{"formula": "an extra N atom in amorphous TaC", "case": "mean over cells, without zero-point energy", "xc": "RPBE on rescaled r2SCAN geometries", "remark": "not checked against measurements; the glass itself settled at a site, which makes this unsure; a cell of the glass isn't fully settled; the settled glass's own saddles weren't calculated, which makes the barrier unsure; a most stable site has a host atom moved to another place, and a lower one may have been missed; the chain of hops may not join up in DFT; a site's energy may be too low, if the glass itself settled; an unconverged hop may be higher; for H in metallic glasses such barriers are mostly above the measured ones; a learned potential made the glass", "activation energy for diffusion [eV]": 3.49}
{"formula": "added oxygen atom in amorphous Ru₇₂B₂₈", "case": "in one cell, at the highest saddle of the easiest endless path, with nearby atoms B 1.41, Ru 2.00, Ru 2.13, Ru 2.33, Ru 2.45 Å away, without zero-point energy", "xc": "r2SCAN", "remark": "not checked against measurements; a most stable site has a host atom moved to another place, and a lower one may have been missed; an unconverged hop may be higher; for H in metallic glasses such barriers are mostly above the measured ones; a learned potential made the glass", "activation energy for diffusion [eV]": 1.97}
{"formula": "added oxygen atom in amorphous Ni₆₀Nb₄₀", "case": "mean over cells, without zero-point energy", "xc": "PBEsol on rescaled r2SCAN geometries", "remark": "not checked against measurements; an unconverged hop may be higher; a most stable site has a host atom moved to another place, and a lower one may have been missed; for H in metallic glasses such barriers are mostly above the measured ones; a learned potential made the glass", "activation energy for diffusion [eV]": 1.73}
{"formula": "an extra O atom in amorphous Mo2C", "case": "mean over cells, without zero-point energy", "xc": "RPBE on rescaled r2SCAN geometries", "remark": "not checked against measurements; a most stable site has a host atom moved to another place, and a lower one may have been missed; for H in metallic glasses such barriers are mostly above the measured ones; a learned potential made the glass", "activation energy for diffusion [eV]": 2.34}
{"formula": "added sulfur atom in amorphous TiN", "case": "in one cell, at the highest saddle of the easiest endless path, with nearby atoms N 1.66, Ti 2.29, Ti 2.35, Ti 2.47, Ti 2.82 Å away, without zero-point energy", "xc": "r2SCAN", "remark": "not checked against measurements; a site's energy may be too low, if the glass itself settled; a most stable site has a host atom moved to another place, and a lower one may have been missed; one hop may have a higher saddle; for H in metallic glasses such barriers are mostly above the measured ones; a learned potential made the glass", "activation energy for diffusion [eV]": 5.54}
{"formula": "added nitrogen atom in amorphous W₂C", "case": "mean over cells, without zero-point energy", "xc": "PBEsol on rescaled r2SCAN geometries", "remark": "not checked against measurements; a most stable site has a host atom moved to another place, and a lower one may have been missed; the chain of hops may not join up in DFT; for H in metallic glasses such barriers are mostly above the measured ones; a learned potential made the glass", "activation energy for diffusion [eV]": 2.52}